Simulation summary

VAu (#129); r2SCAN+SOC; magnetic moment: 0.44 μB per atom
Mg₂La₂Ag₃AuGa₂ (#5); DFT (PBEsol); lowest optical phonon at the zone centre (negative if imaginary): 26.31 cm⁻¹